With PBE0@PBE, we obtain for a 2D sheet of ordered MoSe0.5S1.5 (Cm, No. 8) (1-layer slab) (remark: doubtful) an IP of 6.06 eV.
With GFN1-xTB (tight binding), we obtain for a neutral Ge vacancy in GeSi2 (I-4m2) (30-atom cell) a calculated energy of the lowest unoccupied state relative to the highest occupied state of 0.000 eV.
With r²SCAN, we obtain for AgO (P42/mmc) a density of states N(E) averaged over approximately E_F ± 0.4 eV of 0.487 states/eV per atom.
Calculations on Au_Ir in antifluorite Ir2P (on 1 of 16 sublattice sites) with optB88-vdW yield a density of states N(E) averaged over approximately E_F ± 0.4 eV of 0.274 states/eV per atom.
Calculations on the (100) face of C49-TiSi2 (d_slab = 3.5 Å) with PBEsol yield a calculated band-gap energy of 0.00 eV. In experiments on bulk TiSi2 (C49, Cmcm), the band gap is 0 eV (metallic, no gap).
Calculations on the (001) face of Fe2CoO3 (I4/mmm, No. 139) (d_slab = 6.3 Å) with PBEsol (remark: doubtful) yield a density of states N(E) averaged over approximately E_F ± 0.2 eV of 0.905 states/eV per atom and a spin polarization near E_F of -92.00 %.
Calculations on hcp Cd with PBE yield an average electron speed at the Fermi level of 12.60 10⁵ m/s.
With r2SCAN+D3(BJ)-ATM, we obtain for neutral V_Pd in L10 PdPt (Pt-rich environment, 32 atoms per supercell) a formation energy of 0.96 eV.
Calculations on a neutral Zn interstitial in MgZn3O4 (P3m1) (32-atom cell, from the pure elements) with PBE yield a formation energy of 3.66 eV.
With PBE, we obtain for the (010) face of Nb2Se3 (P2_1/m, No. 11) (d_slab = 6.9 Å) a WF of 4.84 eV.
With LAK, we obtain for neutral Mg_i in Mg3AsSb (Pmm2, No. 25) (30-atom supercell, referenced to the pure elements) (remark: doubtful: it includes the strain energy of another functional's geometry) a formation energy of 1.57 eV.
With HSE06, we obtain for the (100) face of RuSeTe (Pmn2_1, No. 31) (d_slab = 3.9 Å) a WF of 4.85 eV.
With r²SCAN, we obtain for Bi_S (next to 3 Sn) in HfSn3S8 (R-3m, No. 166) (on 1 of 32 sublattice sites) a lattice constant a of 7.399 Å, a lattice constant c of 18.51 Å, a ⟨d⟩ from the doped site to its 3 NNs of 2.593 Å and a ΔV_atom/V_atom of 3.011 %.
Calculations on the (11-20) face of MgSnN2 (R3m, No. 160) (d_slab = 6.8 Å) with PBE+rVV10L yield an IP of 5.10 eV.
Calculations on paraelectric LiTaO3 with PBE yield a ρ_calc of 7.199 g/cm3, a ⟨d_NN⟩ of 1.987 Å, a lattice constant a of 5.224 Å, a lattice constant c of 13.81 Å and an average distance from Ta to its 6 nearest neighbors of 1.998 Å. Experimentally, it has a = 5.22, c = 13.763 Å (trigonal). Experimentally, LiTaO3 (trigonal, R3c) has a density of 7.454 g/cm³ (298 K, X-ray density).
With revPBE, we obtain for the (100) face of ZrMoTe8 (P422, No. 89) (d_slab = 6.6 Å) a density of states N(E) averaged over approximately E_F ± 0.2 eV of 0.625 states/eV per atom.
Calculations on a 2D sheet of TaWS4 with r²SCAN yield a WF of 6.00 eV.
Calculations on Si_As in In2NAs (P-4m2, No. 115) (on 1 of 8 sublattice sites) with PBE yield a density of states N(E) averaged over approximately E_F ± 0.4 eV of 0.240 states/eV per atom.
Calculations on a sheet of orthorhombic GeS (Pnma) (4 layers) with PBE (remark: doubtful) yield a m_e* of 0.31 m_0.
With EAM (force field), we obtain for AuCuAl4 (Cmme) a mean atomic volume of 17.3 A^3/atom.
With PET-MAD-S 1.6 (machine-learned potential), we obtain for Ta2NbCN2 (Amm2, No. 38) a lowest optical phonon frequency at Γ (imaginary shown as negative) of 174.2 1/cm.
Calculations on a thin (010)-oriented layer of GaAl2N3 (approximately 14 Å thick, {110} in cubic notation, with scandium replacing the outermost aluminum) with PBEsol yield a ⟨d_NN⟩ of 1.916 Å, a thickness excluding van der Waals radii of 12.89 Å and a distance from a substituted site to the nearest host atom in the film of 1.985 Å.
With PET-OMat-S (machine-learned potential), we obtain for CoPd2Ni (Cmmm, No. 65) an elastic Debye temperature θ_D of 377.5 K.
Calculations on the (10-10) face of TaGeC2 (P6_3mc, No. 186) (d_slab = 11.3 Å) with PBE yield a calculated band-gap energy of 0.00 eV.
With PBEsol, we obtain for a sheet of MoW3Se6Te2 (remark: doubtful) an IP of 4.86 eV.
With PET-OMat-S+D3(BJ) (machine-learned potential), we obtain for ordered Hf0.25Ti0.25Zr0.5O2 (P-1, No. 2) a mean atomic volume of 12.2 A^3/atom.
Calculations on Zr_Ta in ScTaO4 (I4_1md, No. 109) (on 1 of 6 sublattice sites) with PBEsol yield a substitution energy E_sub of 1.02 eV.
With r2SCAN+rVV10, we obtain for Cu substituting for Zn in Mg3Zn2CdO6 (P31m) (1 in 6) a M_tot per cell of 1 μB and a largest single-site spin moment (m_max) of 0.634 μB.
Calculations on PbGe3STe3 (Pm, No. 6) with LDA yield a hole effective mass (harmonic mean over directions) of 0.697 m_0.
With PET-OMAD-S (machine-learned potential), we obtain for W3Ge2Si4 (Fmm2, No. 42) (remark: without LO-TO splitting) an ω_max(Γ) of 397 1/cm.
With PET-MAD-S 1.6 (machine-learned potential), we obtain for ZrTa5C6 (C2/m, No. 12) a mean atomic volume of 11.4 A^3/atom.
With SevenNet-l3i5 (machine-learned potential), we obtain for the (11-20) face of WC-type MoP (d_slab = 8.0 Å) a surface energy σ of 1.72 J/m2.